alpha-quartz SiO2, Os_Si, net magnetization 3 μB (q = -1), 2 μB (q = -2), metastable geometry for q = -2
functional: HSE06
generalized coordinate change ΔQ, charge states -1/-2: 3.44 amu^½ Å
peak atomic displacement for the -1/-2 charge-state pair: 0.30 Å

(11-20)-oriented 180° domain wall in Al0.792B0.208N with the wurtzite structure, (11-20) armchair IDB, one 240-site random-alloy cell
functional: r²SCAN+rVV10
mean Al bond length in the bulk-like region of a domain: 1.874 Å
mean B bond length in the bulk-like region of a domain: 1.659 Å
lav(Al), domain wall: 1.870 Å
lav(B), domain wall: 1.629 Å